| crystal | space group | theory | result |
|---|---|---|---|
| Na₈Sb₂Po | No. 71 | r2SCAN+rVV10 | per-atom electron population of the occupied Sb(5s) states 1.7; Sb 5s-band center vs. VBM (occupied states) -7.94 eV; per-atom electron population of the occupied Sb(5p) states 4.8; Sb 5p-band center vs. VBM (occupied states) -0.97 eV; per-atom electron population of the occupied Po(6p) states 5.2; Po 6p-band center vs. VBM (occupied states) -2.28 eV |
| Y₂BiF₁₁ | No. 72 | DFT (r2SCAN) | per-atom electron population of the occupied F(2p) states 5.6; F 2p-band center vs. VBM (occupied states) -1.83 eV |
| TlMnMoF₆ | No. 163 | r2SCAN+U | per-atom electron population of the occupied Tl(6s) states 1.9; Tl 6s-band center vs. VBM (occupied states) -2.91 eV; per-atom electron population of the occupied Tl(6p) states 0.3; Tl 6p-band center vs. VBM (occupied states) -4.70 eV; per-atom electron population of the occupied Mn(3d) states 5.1; Mn 3d-band center vs. VBM (occupied states) -2.13 eV |
| BaLa4Ti4O15 | P-3c1 | DFT (r2SCAN) | per-atom electron population of the occupied Ba(5p) states 5.9; Ba 5p-band center vs. VBM (occupied states) -9.80 eV; per-atom electron population of the occupied La(5d) states 1.1; La 5d-band center vs. VBM (occupied states) -2.48 eV; per-atom electron population of the occupied La(4f) states 0.2; La 4f-band center vs. VBM (occupied states) -1.54 eV |